Ca2Au2Ag3 intermetallic in C2/m, No. 12 by BEEF-vdW => E_f -0.5 eV/atom
BaLa2O4 in Cmcm by PBEsol+D3 (remark: doubtful: it includes the strain energy of another functional's geometry) => E_f -3.3 eV/atom
Pt2Ni2CuRu3 intermetallic in I4mm, No. 107 by HSE06 => E_f 0.2 eV/atom
TiMo2Se2Te4 in P3m1, No. 156 by MS1 (remark: doubtful: it includes the strain energy of another functional's geometry) => E_f -0.5 eV/atom
tin zinc telluride (SnZn4Te5) in R-3m, No. 166 by PET-OMAD-S (machine-learned potential) => E_f -0.2 eV/atom
Pb3CdSeTe3 in Cm, No. 8 by r2SCAN => E_f -0.5 eV/atom
yttrium scandium sulfide (YSc2S3) in P-3m1, No. 164 by MACE-MPA-0 (machine-learned potential) => E_f -1.9 eV/atom
scheelite-type lanthanum orthoarsenate by MACE-MPA-0 (machine-learned potential) => E_f -2.5 eV/atom [observed: LaAsO4 (P21/c): formation enthalpy = -1556.9 kJ/mol (298 K)]
CoPdNi4 intermetallic in C2/m, No. 12 by PET-OMat-S (machine-learned potential) => E_f 0.0 eV/atom
strontium magnesium iridium silicide (SrMg2Ir4Si4) in I-42m, No. 121 by HSE06 (remark: doubtful: it includes the strain energy of another functional's geometry) => E_f -0.8 eV/atom
BaPb2Te3 in P-3m1 by SCAN (remark: doubtful: it includes the strain energy of another functional's geometry) => E_f -0.9 eV/atom
Ca2CoNi3 intermetallic in C2/m, No. 12 by r2SCAN => E_f 0.0 eV/atom
NbRhAu in I4mm by PBEsol => E_f -0.3 eV/atom
vanadium titanium oxide (V2Ti2O7) in C2/m, No. 12 by PBEsol => E_f -2.7 eV/atom
Cu5Au2Al intermetallic in I4/mmm, No. 139 by vdW-DF3-opt2 => E_f -0.1 eV/atom
Ti2Ir5Mn in Amm2 by PET-OMat-S (machine-learned potential) => E_f -0.6 eV/atom
InGa3Al2As2Sb4 in P1, No. 1, P1 ordering, 36% unlike pairs by r2SCAN => E_f -0.3 eV/atom
Ba2Mo2CO5 in P4/mmm, No. 123 by HSE06 => E_f -1.9 eV/atom
Ge2PtSe2Te2 in C2/m by LDA (remark: doubtful: it includes the strain energy of another functional's geometry) => E_f -0.2 eV/atom
FeTa2Ga2 intermetallic in P4/mbm, No. 127 by optB88-vdW (remark: doubtful: it includes the strain energy of another functional's geometry) => E_f -0.1 eV/atom
manganese iron cobalt germanide (Mn3FeCoGe3) in P6322, No. 182 by MACE-MPA-0 (machine-learned potential) => E_f -0.1 eV/atom
yttrium oxide (Y2O) in P-3m1, No. 164 by r2SCAN+rVV10 (remark: doubtful: it includes the strain energy of another functional's geometry) => E_f -2.1 eV/atom
C6H8P2O4S in P21/m, No. 11 by rev-vdW-DF2 (remark: doubtful: it includes the strain energy of another functional's geometry) => E_f -0.3 eV/atom
rubidium silver cadmium sulfide (RbAgCdS2) in P2/c, No. 13 by PET-OMAD-S (machine-learned potential) => E_f -0.7 eV/atom
hafnium palladium phosphide (Hf2PdP) in Cmcm, No. 63 by HSE06 => E_f -1.0 eV/atom
ZrNb2Si2C5 in P3m1, No. 156, P3m1 ordering, 10% unlike pairs by r2SCAN => E_f -0.1 eV/atom
Fe3RhSi4 in R3 by vdW-DF-cx (remark: doubtful: it includes the strain energy of another functional's geometry) => E_f -0.6 eV/atom
cadmium indium vanadium arsenide (Cd2InVAs4) in I-4, No. 82 by LDA (remark: doubtful: it includes the strain energy of another functional's geometry) => E_f 0.0 eV/atom
rubidium gallium phosphide (RbGaP) in C2/m, No. 12 by PET-MAD-S 1.6 (machine-learned potential) => E_f -0.5 eV/atom
titanium cobalt nickel silicide (Ti2CoNi2Si4) in P-3m1, No. 164 by r2SCAN+rVV10 => E_f -0.5 eV/atom
CsLaSi2O6 in P4/mmm, No. 123 by rSCAN (remark: doubtful: it includes the strain energy of another functional's geometry) => E_f -2.6 eV/atom
PdNiSn4 intermetallic in P4/mmm, No. 123 by SOGGA => E_f -0.4 eV/atom